Within the study of a defect (r2SCAN, against HSE06's band edges), interstitial Zn in beta-MgMoO4 [C2/m] is found to have a formation energy of the defect with the Fermi level at mid-gap, under growth conditions that favour it of 1.23 eV and a ΔE_f of the interstitial (E_F at mid-gap, μ of the pure element) of 0.35 eV. Within the study of a defect (r2SCAN, against HSE06's band edges), a Co-on-Al substitution in Al2SiTe [#122] is found to have a formation energy of the defect with the Fermi level at mid-gap, under growth conditions that favour it of 3.14 eV. Interstitial H in PdSi64 [P-43m] was studied in the study of a defect (r2SCAN, against HSE06's band edges), where its formation energy of the defect with the Fermi level at mid-gap, under growth conditions that favour it equals 1.58 eV. The Li interstitial in Ag3SbSe4 [#121] was studied in the study of a defect (r2SCAN, against HSE06's band edges), where its formation energy of the defect with the Fermi level at mid-gap, under growth conditions that favour it equals 0.17 eV and its ΔE_f of the interstitial (E_F at mid-gap, μ of the pure element) equals -1.96 eV.